Calculated properties

| Compound | Symmetry | System | Method | Remark | Result | measured |
|---|---|---|---|---|---|---|
| ordered In0.8Al0.2As | #160 | - | WC | - | theoretical band gap 0.0 eV | - |
| CuPt-ordered InAlP2 | R3m | - | DFT-PBEsol | without LO-TO splitting | highest-frequency Γ mode without LO–TO splitting 418 cm⁻¹ | - |
| NbTa | P4/mmm | - | DFT-PBEsol | - | DOS within ~0.2 eV of EF 1.201 states/eV per atom | - |
| LuIn3 | Pm-3m | - | PW91 | - | Poisson's ratio (Hill) 0.324; longitudinal acoustic velocity (polycrystalline average) 3.088 km s⁻¹; speed of sound (shear waves, polycrystal) 1.575 km s⁻¹; elastic-constant Debye temperature TD 180.8 K | Debye temperature = 151 K (AuCu3 type, single crystal, Bloch-Grüneisen fit to resistivity) |
| ordered CuIn0.5Ga0.5O2 | #164 | (0001) plane strained biaxially by +2.4%, remaining dimensions unchanged | MACE-MPA-0 (machine-learned potential) | - | strain energy Es 11.53 meV atom⁻¹; direction-averaged in-plane stress σip (positive for tension) 5.583 GPa | - |
| Ba2FeI6 | Fm-3m | - | SevenNet-l3i5 (machine-learned potential) | - | E_form -1.2 eV/atom | - |
| ordered NbAs0.25P0.75 | #1 | - | PET-MAD-S 1.6 (machine-learned potential) | - | volume per atom 16 A^3/atom | - |
| ordered PtTeSe0.5S0.5 | #6 | - | PW91 | doubtful: it includes the strain energy of another functional's geometry | E_form -0.4 eV/atom | - |
| ScCo4Si | #187 | - | PBE+D2 | - | DOS within ~0.2 eV of EF 1.163 states/eV per atom; spin polarization near the Fermi level -60.46 %; highest spin magnetic moment among all atomic sites 1.414 Bohr magnetons | - |
| PbP | #225 | external pressure of 4 GPa | DFT-PBE | - | compression modulus 78 GPa | - |
| Pd2Au3Cu2Si3 | #10 | uniaxial strain ε = -0.8% along [010] | DFT-PBEsol | - | distance from Cu to its farthest first-shell neighbor 2.814 Å; mean transverse strain ε_trans 0.341 % | - |
| boron thiophosphate | #23 | - | CHGNet 0.3.0+D3(BJ) (machine-learned potential) | doubtful: it relaxed to a cell whose proportions differ from the given one's by over 8%; without LO-TO splitting | highest-frequency Γ mode without LO–TO splitting 519 cm⁻¹ | - |
| HfNbSi4 | #22 | - | DFT-r2SCAN | doubtful: it includes the strain energy of another functional's geometry | E_form -0.5 eV/atom | - |
| CrGa4 | Im-3m | - | rVV10 | doubtful: it includes the strain energy of another functional's geometry | E_form -0.1 eV/atom | - |
| AgScF4 | #166 | - | rSCAN | - | theoretical direct band gap 2.961 eV | - |
| RuNiGe2 | #123 | ε_biax = +3% in the (001) plane | DFT-PBE | - | softest optical mode frequency at q = 0 (negative if unstable) 86.83 cm⁻¹ | - |
| LaPt3B | P6/mmm | +1.6% biaxial strain in the (0001) plane, other dimensions held | DFT-r2SCAN | - | ⟨dNN⟩ 2.436 Å; shortest Pt–neighbor distance in the first coordination shell 2.231 Å; distance from Pt to its farthest first-shell neighbor 2.231 Å | - |
| YGa4N5 | #166 | - | PET-OMat-S (machine-learned potential) | - | E_form -0.3 eV/atom | - |
| Cd4HfSnO8 | #10 | external pressure of 2.5 GPa | HSE06@PBE | - | theoretical direct band gap 2.480 eV | - |
| Cu2ZnSnS4 | I-42m | - | DFT-PBEsol | - | crystal density 4.693 g/cm³; ⟨dNN⟩ 2.301 Å; a-axis lattice constant 5.374 Å; cell parameter along the c axis 10.77 Å; avg. NN distance at the Zn site (4 neighbors) 2.335 Å | density = 4.54 g/cm³ (kesterite, powder, measured density, not X-ray, direct density measurement), a = 5.427, c = 10.848 Å (kesterite, powder, X-ray diffraction) |
| zinc monoxide | - | ε_biax = +0.75% in the (0001) plane | DFT-PBEsol | - | relative change in the (0001) interplanar spacing -0.782 % | - |
| Ni3Sn | #225 | - | DFT-PBEsol | - | DOS within ~0.2 eV of EF 0.679 states/eV per atom; average Fermi velocity 4.815 10⁵ m/s | - |
| Ga5AlP6 | #21 | (001) plane strained biaxially by +2.4%, remaining dimensions unchanged | DFT-r2SCAN | - | ⟨dNN⟩ 2.400 Å; shortest Ga–neighbor distance in the first coordination shell 2.399 Å; distance from Ga to its farthest first-shell neighbor 2.402 Å | - |
| Mg3FePt2 | Fd-3m | - | DFT-PBE | - | magnetic moment 0.5 μ_B/atom | - |